{"compound": "K2AlInSb2", "space_group": "Cm", "system": "3 + 3 superlattice", "method": "PET-OMAD-S (machine-learned potential)", "E_form [eV atom⁻¹]": -0.32}
{"compound": "monoclinic HfTiSe3 (hafnium titanium selenide)", "space_group": "P2_1/m, #11", "method": "SevenNet-l3i5 (machine-learned potential)", "E_form [eV atom⁻¹]": -1.24}
{"compound": "TiCo2AsP", "space_group": "P-3m1", "system": "2 + 2 superlattice", "method": "mBEEF", "remark": "doubtful: it includes the strain energy of another functional's geometry", "E_form [eV atom⁻¹]": -0.61}
{"compound": "FeMoCoPt", "space_group": "P4/nmm", "system": "1 + 1 superlattice", "method": "PET-OMat-S (machine-learned potential)", "E_form [eV atom⁻¹]": -0.11}
{"compound": "tetragonal intermetallic Co4CuAg", "space_group": "P4/mmm, #123", "system": "1 + 1 superlattice", "method": "SevenNet-0 (machine-learned potential)", "remark": "doubtful: it relaxed to a cell whose proportions differ from the given one's by over 8%", "E_form [eV atom⁻¹]": 0.13}
{"compound": "CsAuHgTe2", "space_group": "Cmme", "method": "HSE06", "E_form [eV atom⁻¹]": -0.58}
{"compound": "monoclinic ordered Ba0.5Sr0.5O2", "space_group": "C2/m, #12", "system": "1 + 1 superlattice", "method": "HSE06", "E_form [eV atom⁻¹]": -1.95}
{"compound": "Pd4AgAuSn2", "space_group": "P4/mmm", "system": "1 + 1 superlattice", "method": "vdW-DF3-opt2", "E_form [eV atom⁻¹]": -0.37}
{"compound": "tetragonal CaNiPdGeSi", "space_group": "P4/nmm, #129", "system": "1 + 1 superlattice", "method": "MACE-MPA-0 (machine-learned potential)", "E_form [eV atom⁻¹]": -0.67}
{"compound": "tetragonal ordered W0.5Mo0.5Rh", "space_group": "P4/mmm, #123", "method": "TM", "remark": "doubtful: it includes the strain energy of another functional's geometry", "E_form [eV atom⁻¹]": -0.16}
{"compound": "tetragonal intermetallic Ti6ZnSn", "space_group": "P4/mmm, #123", "system": "2 + 2 superlattice", "method": "MACE-MPA-0 (machine-learned potential)", "E_form [eV atom⁻¹]": -0.19}
{"compound": "hexagonal intermetallic ScCu2Ga3", "space_group": "P6/mmm, #191", "method": "r2SCAN-L", "remark": "doubtful: it includes the strain energy of another functional's geometry", "E_form [eV atom⁻¹]": -0.25}
{"compound": "Sb2S2Te", "system": "sheet", "method": "PET-OMAD-S+D3(BJ) (machine-learned potential)", "E_form [eV atom⁻¹]": -0.12}
{"compound": "orthorhombic AgIn3SbAsSe2", "space_group": "Pmm2, #25", "system": "3 + 3 superlattice", "method": "r2SCAN", "E_form [eV atom⁻¹]": -0.40}
{"compound": "orthorhombic ordered TaAs0.5P0.5", "space_group": "Pmm2, #25", "system": "2 + 2 superlattice", "method": "LDA", "remark": "doubtful: it includes the strain energy of another functional's geometry", "E_form [eV atom⁻¹]": -0.78}
{"compound": "orthorhombic intermetallic LaCuAu2", "space_group": "Cmcm, #63", "method": "HSE06", "E_form [eV atom⁻¹]": -0.53}